DFT results

Formula & Symmetry & Method & Mass per unit volume [g cm⁻³] & E$_{compound}$ − E$_{competing}$ phases [meV per atom] & Cohesive energy of the solid [eV/atom] \\
\hline
Bi$_{2}$Ti$_{2}$O$_{7}$ & No. 144 & DFT (r2SCAN) & 7.27 & 23 & 5.48 \\